B3 beryllium selenide, under biaxial strain of -1.2% in the (111) plane; LAK; computed smallest direct gap 5.423 eV [lab value: unstrained BeSe (zincblende, F-43m): smallest direct gap 5.5 eV (direct gap at zone centre)]
HfTiGa2 [P4/mmm]; DFT (LDA); volume 15.9 Å³ per atom
SrMg2P2 [P-3m1]; DFT-r2SCAN (remark: without LO-TO splitting); top optical phonon 313 cm⁻¹
In3GaTe2S2 [Cm]; r2SCAN+D3(BJ); density 4.973 g/cm³; mean distance to the nearest neighbour 2.554 Å; lattice constant a 17.95 Å; lattice constant b 4.016 Å; lattice constant c 6.933 Å; β of the conventional cell 101.4 °
HfTiMnAu [P4mm]; WC; density of states within about 0.2 eV of the Fermi level 0.824 states/eV per atom; mean Fermi velocity 3.321 10⁵ m/s
CaMgGe [F-43m]; DFT-PBEsol (remark: without LO-TO splitting); top optical phonon 226 cm⁻¹
BeOsSn [I4mm]; PET-OMat-S (machine-learned potential); energy of formation 0.04 eV per atom
KAg2AsCl6 [R-3]; DFT-PBEsol (remark: doubtful); hole mass (harmonic mean over directions) 2.587 m_e
BaNiGa [P-6m2]; DFT-HSE06; density of states within about 0.2 eV of the Fermi level 0.847 states/eV per atom; mean Fermi velocity 3.618 10⁵ m/s
GeSn4SeTe4 [I4mm]; HISS; computed smallest direct gap 0.632 eV; hole mass (harmonic mean over directions) 0.098 m_e
HfPdGe [P6_3mc]; DFT-HSE06; density of states within about 0.2 eV of the Fermi level 0.203 states/eV per atom
InAl2PAs2 [Immm]; r2SCAN+SOC; volume 19.0 Å³ per atom